ωB97M-V without VV10//ωB97X-D3(BJ) predicts that gaseous ReCl5 (name: rhenium pentachloride) (remark: not checked against measurements) has a static electronic polarizability (αxx + αyy + αzz)/3 of 17.8 Å³.
r²SCAN on HSE06 geometries gives Ni_i in monoclinic HfO2 (P21/c) (charge +3, spin 1/2, about C1 symmetry, nucleus: O with 4 Hf at 2.15 to 2.34 Å and 1 Ni at 2.42 Å, 2.42 Å from the atom with the most spin) an oxygen-17 quadrupole coupling constant (QCC) of -3.50 MHz and a net spin within the atom's Voronoi cell of 0.115 electrons.
r²SCAN-D4//ωB97X-D3(BJ) predicts that the gas-phase ion-pair formation e⁻ + ZnCl(OEt) → ZnCl⁻ + OEt⁺ (rearranged) + e⁻ (remark: not checked against measurements) has a thermochemical threshold at 0 K of 7.71 eV.
r²SCAN+rVV10 predicts that wurtzite GaN with Lu on 41.7% of the cation sites (stress-free, one quasi-random Ga28Lu20N48 cell) (remark: not checked against measurements) has an electromechanical coupling coefficient k_t² of 13.4 %.
r²SCAN gives t-phase HfO2 (P42/nmc) with 18.8% Sc (cation-site basis) and 4.69% compensating O vacancies (O-site basis) (zero stress, one Hf26Sc6O61 special quasirandom structure (SQS)) (remark: the same calculation in r2SCAN+rVV10 missed its lab check; the polar phase is strongly distorted; a more distorted form of the stress-free polar phase is lower; the tetragonal cell is distorted, and is tetragonal only on average; nearer to cubic than to tetragonal) a ΔE vs. Pca2_1 of -31.9 meV per formula unit.
CCSD(T)//PBE0-D3(BJ) gives the gas-phase reaction YCp2Me → YCp2 + Me (remark: not checked against measurements; the program warned about an electronic state) a bond dissociation enthalpy, ΔH_298 of 288.3 kJ mol⁻¹.
transition-state theory on rev-vdW-DF2//r²SCAN+rVV10 predicts that the reaction O-H* + Ta(NMe2)5 → O-Ta(NMe2)4* + HNMe2 (Ta(NMe2)5 = pentakis(dimethylamido)tantalum) at a full inhibitor layer of bis(dimethylamino)dimethylsilane (bound by SiMe2(NMe2)2 + H* → SiC4H12N* + C2H7N; 2.1 per nm²), less one molecule per cell, on amorphous SiO2 surface bearing 4.1 OH groups per nm² (10 Pa gas pressure, 1.45 nm² cell) (remark: not checked against measurements; one patch of a glass that a learned potential made; the reference layer relaxed to a lower form; the slab has a lower form; with estimated vibrations) has an Arrhenius parameter Ea for the rate constant from the adsorbed state at 250 °C of 0.47 eV, a log k (base 10, k in s⁻¹) for the surface reaction from the adsorbed state at 250 °C of 9.8, a log10 of the backward rate constant (s⁻¹) at 250 °C of 13.0 and a log10 of the reactive sticking coefficient at 250 °C of -3.3.
ωB97M-V//ωB97X-D3(BJ) predicts that electron-impact dissociative attachment of SeHBr gas forming SeH and Br⁻ (remark: not checked against measurements) has a thermochemical threshold at 0 K of -1.24 eV.
ωB97M-V//r²SCAN+rVV10 predicts that the reaction AlCl3(PMe3)* + 3 H* (on O) → Al vacancy holding 3 H + AlCl3(PMe3)(g) at a top Al atom (originally bonded to 3 O) on bare α-Al2O3(0001) (1.37 nm² cell) (remark: not checked against measurements; a state may be metastable) has an etch product desorption energy of 2.94 eV.
scalar-relativistic r²SCAN gives an isolated pair of neutral Zn and Cd atoms (lowest electronic state found, classical scattering by the repulsive part of the potential, by centre-of-mass energy) (remark: not checked against measurements) a diffusion cross-section Q⁽¹⁾ at E = 100 eV of 4.43 Å², a diffusion cross-section Q⁽¹⁾ at E = 300 eV of 2.81 Å², a diffusion cross-section Q⁽¹⁾ at E = 1000 eV of 1.51 Å² and a diffusion cross-section Q⁽¹⁾ at E = 3000 eV of 0.808 Å².
r²SCAN+rVV10 predicts that one H2O molecule in amorphous SiOCN with 11% H (modelled as Si40O40N18C10H14) (at one cell's lowest site, centred 2.21 Å from the nearest atom of the undisturbed glass, closest contact H to O 1.85 Å, at rest) (remark: the glass is a bond-switching model; for the intact gas, which may also react with the glass) has a highest harmonic normal-mode frequency of the gas species with the glass network fixed of 3760 1/cm, a 2nd highest harmonic frequency of the guest (host atoms fixed) of 3580 1/cm, a harmonic vibrational frequency of the guest's 3rd highest mode with the glass atoms frozen of 1610 1/cm, a harmonic wavenumber ν̃ of the 4th highest guest mode in a rigid glass matrix of 590 1/cm, a harmonic wavenumber ν̃ of the 5th highest guest mode in a rigid glass matrix of 480 1/cm and a harmonic wavenumber ν̃ of the 6th highest guest mode in a rigid glass matrix of 440 1/cm.
HSE gives As_Al in YAG (Y3Al5O12) (Wyckoff site 16a, coordination number 6 with O ligands, mean distance 1.92 Å, each chemical potential equal to the energy per atom of the pure element) (remark: not checked against measurements) a defect formation energy with EF halfway between the VBM and CBM of 6.19 eV, an equilibrium charge state for a mid-gap Fermi level of 2 e, a charge-state +2 formation energy (EF at the VB maximum) of -0.11 eV and a charge-state 0 formation energy (EF at the VB maximum) of 7.12 eV.